Calculated properties

According to PBE+D3(BJ), P substituting for Se (next to 2 Re and 1 W) in W3ReS6Se2 (Cm) (25% P) has a lattice parameter along the a axis of 12.34 angstrom, a unit-cell edge length b of 3.175 angstrom, a lattice parameter c of 10.94 angstrom, a mean distance between the dopant and its 3 nearest neighbours of 2.422 angstrom and a relative variation of the volume per atom of -0.600 %. According to DFT-LDA, Al replacing Cd (AlCd) (site 2 of 2) in Cd4 Pb1 Se5 (Imm2, no. 44) (Al doping level: 12.5%) has a lattice parameter along the a axis of 4.268 angstrom, a unit-cell edge length b of 22.61 angstrom, a lattice parameter c of 5.827 angstrom, a mean distance between the dopant and its 4 nearest neighbours of 2.408 angstrom and a relative variation of the volume per atom of -3.455 %. At the GGA-PBE level, In replacing Pb (InPb) (site 3 of 3) in Pb5 Se6 Sn1 (P2/m, no. 10) (on 1 of 10 sublattice sites) shows a lattice parameter along the a axis of 7.552 angstrom, a unit-cell edge length b of 4.355 angstrom, a lattice parameter c of 10.70 angstrom, a mean distance between the dopant and its 6 nearest neighbours of 3.032 angstrom and a relative variation of the volume per atom of -1.242 %. According to GGA-PBE, Si replacing P (SiP) (site 1 of 3) in ordered GaP0.75As0.25 (Cm, no. 8) (Si doping level: 8.33%) has a lattice parameter along the a axis of 13.08 angstrom, a unit-cell edge length b of 3.943 angstrom, a lattice parameter c of 6.807 angstrom, a mean distance between the dopant and its 4 nearest neighbours of 2.392 angstrom and a relative variation of the volume per atom of 0.436 %. At the rev-vdW-DF2 level, Ta replacing W (TaW) in Mo1 S2 Se2 W1 (P-6m2, no. 187) (on 1 of 4 sublattice sites) shows a lattice parameter along the a axis of 3.259 angstrom, a lattice parameter c of 12.56 angstrom, a mean distance between the dopant and its 6 nearest neighbours of 2.459 angstrom and a relative variation of the volume per atom of 0.284 %. At the GGA-PBE level, Al1 N5 Sc3 Y1 (R3m, no. 160) shows a lattice parameter along the a axis of 3.202 angstrom and a lattice parameter c of 39.03 angstrom. At the GGA-PBEsol level, Fe replacing Ni (FeNi) (site 1 of 3) in Ni5 Pt2 (R-3m, no. 166) (Fe doping level: 5%) shows a lattice parameter along the a axis of 2.613 angstrom, a lattice parameter c of 42.93 angstrom, a mean distance between the dopant and its 12 nearest neighbours of 2.572 angstrom and a relative variation of the volume per atom of 0.228 %. According to rVV10, Ge2 Pb1 Se4 Sn1 (Pm, no. 6) ((001) biaxial strain ε_∥ = +2.25%, ordered-cell indexing) has a lattice parameter along the a axis of 4.625 angstrom, a unit-cell edge length b of 4.242 angstrom and a lattice parameter c of 11.49 angstrom.